Simulation summary

## ScNi<sub>6</sub>P<sub>4</sub> [P-6m2], neutral Sc-on-Ni antisite (4-fold site), periodic cell with 33 atoms
r²SCAN results
average outward displacement of the defect's nearest neighbors: 0.151 Å
maximum change in position of a host atom: 0.194 Å

## CsNa<sub>5</sub>Bi<sub>2</sub> [P3m1], neutral missing Na atom (next to 4 Bi, 1 Cs and 6 Na), periodic cell with 32 atoms
GGA-PBEsol results
average outward displacement of the defect's nearest neighbors: -0.179 Å
maximum change in position of a host atom: 0.691 Å